First-principles data

When HgMg3Se3Te (space group P3m1) (-1.2% biaxial strain in the (11-20) plane) is calculated with HSE06, the (112̄0) out-of-plane strain is 1.258 %.